Computed values

crystal & symmetry & system & method & remark & highest zone-center phonon [cm⁻¹] \\
\hline
NbIr & P4/mmm, no. 123 & (110) in-plane biaxial strain of +1.6% & N12 & without LO-TO splitting & 195 \\
Zn2TeSe & Cm, no. 8 & - & DFT (PBEsol) & without LO-TO splitting & 237 \\
ZrAgGa5 & P4/mmm, no. 123 & - & PET-OMat-S (machine-learned potential) & without LO-TO splitting & 205 \\
InAl3N3P & Pm & - & PET-OMAD-S (machine-learned potential) & without LO-TO splitting & 685 \\
Sc3In3HfSe8 & R-3m, no. 166 & - & PET-OMAD-S+D3(BJ) (machine-learned potential) & without LO-TO splitting & 285 \\
Sn2GeSe3 & P3m1, no. 156 & (11-20) in-plane biaxial strain of +0.8% & SOGGA11 & doubtful: differences from other cells or methods may come from unequal k-meshes, smearings or other settings; without LO-TO splitting & 182 \\
VTiCN & R3m, no. 160 & at 7.5 GPa & hybrid DFT (HSE06) & without LO-TO splitting & 758 \\
Ga3AlSb4 & Amm2, no. 38 & uniaxial strain ε = -1.2% along [001] & SOGGA & without LO-TO splitting & 325 \\
SrThCl6 & R-3 & +1.5% shear strain between [11-20] and [0001] & DFT (r2SCAN) & without LO-TO splitting & 302 \\
ZrIr2SSe5 & Cm, no. 8 & - & rVV10 & without LO-TO splitting & 311 \\
AuBiOTe & Cmme & at 3 GPa & PET-MAD-S 1.6 (machine-learned potential) & without LO-TO splitting & 387 \\
SrCdAsI & R-3m, no. 166 & (0001) in-plane biaxial strain of +1% & r²SCAN+D3(BJ) & without LO-TO splitting & 181 \\